Simulation summary

When Ti<sub>6</sub>CrNi<sub>5</sub> (No. 65) is calculated with MACE-MPA-0 (machine-learned potential), the volume per atom is 13.7 Å³ per atom.